Simulation summary

the gas-phase reaction SiF4 + H2O → SiF3(OH) + HF by PBE0-D3(BJ) → magnitude of the imaginary frequency at the transition state 849 cm^-1, d(O-H) of the breaking bond in the transition state 1.160 Å, d(Si-F) of the breaking bond in the transition state 1.891 Å, TS F-H bond distance (bond being made) 1.192 Å, TS Si-O bond distance (bond being made) 1.750 Å
gas-phase reaction Al(N(CH3)2)2(Me-amd) → AlH(N(CH3)2)(Me-amd) + CH3NCH2, Me-amd: N,N'-dimethylacetamidinate by PBE0-D3(BJ) → absolute value of the TS imaginary frequency 408 cm^-1, C–H distance in the transition state, breaking bond 1.786 Å, Al–N distance in the transition state, breaking bond 2.131 Å, Al···H distance in the TS geometry (bond making) 1.71 Å
gas-phase reaction Sc(MeCp)3 → Sc(cyclo[C(CH2)CHCHCHCH])(MeCp) + MeCpH, MeCpH: 1-methylcyclopentadiene by PBE0-D3(BJ) (remark: a bond opens before this saddle, over an unknown barrier) → absolute value of the TS imaginary frequency 1090 cm^-1, C–H distance in the transition state, breaking bond 1.623 Å, Sc–C distance in the transition state, breaking bond 2.607 Å, C···H distance in the TS geometry (bond making) 1.354 Å
gas-phase reaction SnCp2 + H2O → SnCp(OH) + CpH by PBE0-D3(BJ) → magnitude of the imaginary frequency at the transition state 1030 cm^-1, d(O-H) of the breaking bond in the transition state 1.316 Å, d(Sn-C) of the breaking bond in the transition state 3.612 Å, TS C-H bond distance (bond being made) 1.332 Å, TS Sn-O bond distance (bond being made) 2.158 Å
gas-phase reaction Sc(OtBu)3 + H2O → Sc(OH)(OtBu)2 + tBuOH by PBE0-D3(BJ) → magnitude of the imaginary frequency at the transition state 926 cm^-1, d(O-H) of the breaking bond in the transition state 1.201 Å, d(Sc-O) of the breaking bond in the transition state 2.074 Å, TS O-H bond distance (bond being made) 1.232 Å, TS Sc-O bond distance (bond being made) 2.121 Å
gas-phase reaction Ga(OEt)3 → Ga(OH)(OEt)2 + C2H4 by PBE0-D3(BJ) → magnitude of the imaginary frequency at the transition state 1834 cm^-1, d(C-H) of the breaking bond in the transition state 1.425 Å, d(O-C) of the breaking bond in the transition state 1.846 Å, TS O-H bond distance (bond being made) 1.228 Å
gas-phase reaction V(OMe)4 + NH3 → V(NH2)(OMe)3 + MeOH by PBE0-D3(BJ) → magnitude of the imaginary frequency at the transition state 1027 cm^-1, d(N-H) of the breaking bond in the transition state 1.289 Å, d(V-O) of the breaking bond in the transition state 2.105 Å, TS O-H bond distance (bond being made) 1.183 Å, TS V-N bond distance (bond being made) 2.061 Å
the gas-phase reaction SiH3Me + HF → SiH3F + CH4 by PBE0-D3(BJ) → magnitude of the imaginary frequency at the transition state 995 cm^-1, d(F-H) of the breaking bond in the transition state 1.222 Å, d(Si-C) of the breaking bond in the transition state 2.122 Å, TS C-H bond distance (bond being made) 1.312 Å, TS Si-F bond distance (bond being made) 1.957 Å
gas-phase reaction NbEt5 + H2O → NbEt4(OH) + C2H6 by PBE0-D3(BJ) → magnitude of the imaginary frequency at the transition state 1174 cm^-1, d(O-H) of the breaking bond in the transition state 1.206 Å, d(Nb-C) of the breaking bond in the transition state 2.428 Å, TS C-H bond distance (bond being made) 1.402 Å, TS Nb-O bond distance (bond being made) 2.230 Å
gas-phase reaction AlH(CH3)F → Al(CH2)F + H2 by PBE0-D3(BJ) → absolute value of the TS imaginary frequency 576 cm^-1, C–H distance in the transition state, breaking bond 1.854 Å, Al–H distance in the transition state, breaking bond 1.822 Å, d(H–H) at the saddle point for the bond being formed 0.886 Å
gas-phase reaction Ga(NEt2)3 → GaH(NEt2)2 + EtN=CHMe by PBE0-D3(BJ) → magnitude of the imaginary frequency at the transition state 689 cm^-1, d(C-H) of the breaking bond in the transition state 1.692 Å, d(Ga-N) of the breaking bond in the transition state 2.034 Å, TS Ga-H bond distance (bond being made) 1.728 Å
gas-phase reaction Al(CH3)F2 → AlF + CH3F by PBE0-D3(BJ) → absolute value of the TS imaginary frequency 744 cm^-1, Al–F distance in the transition state, breaking bond 1.793 Å, Al–C distance in the transition state, breaking bond 2.633 Å, C···F distance in the TS geometry (bond making) 1.842 Å
the gas-phase reaction Si(tBu)(NMe2)3 → SiH(NMe2)3 + Me2C=CH2 by PBE0-D3(BJ) → magnitude of the imaginary frequency at the transition state 657 cm^-1, d(C-H) of the breaking bond in the transition state 1.664 Å, d(Si-C) of the breaking bond in the transition state 2.381 Å, TS Si-H bond distance (bond being made) 1.596 Å
gas-phase reaction Mg(OMe)2 + NH3 → Mg(NH2)(OMe) + MeOH by PBE0-D3(BJ) → magnitude of the imaginary frequency at the transition state 83 cm^-1, d(N-H) of the breaking bond in the transition state 1.574 Å, d(Mg-O) of the breaking bond in the transition state 1.990 Å, TS O-H bond distance (bond being made) 1.056 Å, TS Mg-N bond distance (bond being made) 2.002 Å
gas-phase reaction AlH2(NEtMe) → AlH + HNEtMe by PBE0-D3(BJ) → magnitude of the imaginary frequency at the transition state 1378 cm^-1, d(Al-H) of the breaking bond in the transition state 1.694 Å, d(Al-N) of the breaking bond in the transition state 1.914 Å, TS N-H bond distance (bond being made) 1.499 Å
gas-phase reaction Ti(OMe)4 + SiH4 → TiH(OMe)3 + SiH3(OMe) by PBE0-D3(BJ) → magnitude of the imaginary frequency at the transition state 219 cm^-1, d(Si-H) of the breaking bond in the transition state 1.620 Å, d(Ti-O) of the breaking bond in the transition state 1.984 Å, TS Ti-H bond distance (bond being made) 1.943 Å, TS O-Si bond distance (bond being made) 1.839 Å